compound; symmetry; theory; volume [Å³ per atom]
tetragonal CsLi₂NbS₄; No. 121; r²SCAN; 26.4